Calculated properties

DFT-PBE run on GeSi11 (Cm), +1.2% isotropic strain within the (001) plane finished: V/N = 21.1 Å^3/atom
MACE-MPA-0 (machine-learned potential) run on Cd6SeTe5 (P3m1) finished: V/N = 35.7 Å^3/atom